DFT results

compound	method	remark	substitution energy of Cu for Mo relative to bulk Cu and bulk Mo [eV]	E_seg (vs. equivalent site 4.4 Å deep, negative when this site is preferred) [eV]
Cu substituting for one Mo atom at a depth of 2.1 Å in Mo(110)	BEEF-vdW on rescaled rev-vdW-DF2 geometries	the same calculation in rev-vdW-DF2 missed its lab check on pure metals	1.13	0.04